Q: What does PBEsol on r2SCAN+rVV10 geometries give for perovskite BaTiO3 with 1 Mg_Ti and 2 Nb_Ti substitutions in 8 formula units (lowest arrangement found, stress-free, space group Cm, pseudocubic axes a ≤ b ≤ c) (remark: not checked against measurements)?
A: The a-axis Born effective charge averaged over the Nb atoms is 7.86 e, the site-averaged b-axis Born effective charge of niobium is 6.72 e, the average c-axis Born charge of niobium is 6.72 e, the a-axis Born effective charge averaged over the Ti atoms is 6.00 e, the site-averaged b-axis Born effective charge of titanium is 6.05 e and the average c-axis Born charge of titanium is 6.05 e.